DFT results

With GFN1-xTB (tight binding), we obtain for TaSi4C5 (space group R3m) (remark: without LO-TO splitting) a highest optical phonon frequency at Γ of 809 cm⁻¹.